Calculated properties

With r²SCAN, we obtain for an N dangling bond backed by three Ga, with the N replaced by S, near the SiO2/polar Al0.25Ga0.75N interfaces (1.1 Å deep in Al0.25Ga0.75N, interface 2, N-face (000-1) Al0.25Ga0.75N/SiO2) (remark: one site in one model; not checked against measurements) a passivation reaction energy (negative if exothermic) exchanging atoms with orthorhombic S8 and N2 molecules (Fermi level at mid-gap of Al0.25Ga0.75N) of -1.33 eV.